Simulation summary

We ran LAK on r2SCAN geometries on a Ga atom (bonded to 4 O; 2.75 Å from the defect) at interstitial H (charge -1; as H on metal; nearest metals Zn at 1.8 Å, In at 2.0 Å, In at 2.4 Å, Ga at 2.7 Å and Ga at 2.7 Å) in a-InGaZnO₄ cooled at a rate of 3 × 10¹² K/s (remark: such values missed their lab check; a learned potential made the glass; usually not the lowest form at this charge) and found that its quadrupole interaction constant C_Q of the ⁷¹Ga nucleus is 19.0 MHz.